DFT (r2SCAN) run on Si0.5Ge0.5(100)-(2×1):H, one H per dimer atom, with an Cl areal density of 4.9 nm⁻² replacing H, recoil ejection of GeCl from the surface, kick along the outward normal to the group GeCl as a whole, which has 2 Ge-Si and 1 Ge-Ge bonds to the surface and whose Ge lies 2.10 Å below the highest atom, 1.22 nm² cell at 0 K finished: mean length of its Ge–Si bonds with the surface prior to the kick = 2.44 Å, length of its Ge-Ge bond to the surface (before the kick) = 2.44 Å, Ge-Cl interatomic distance within the group, before the kick = 2.17 Å, Q_Bader(group) before recoil = -0.23 e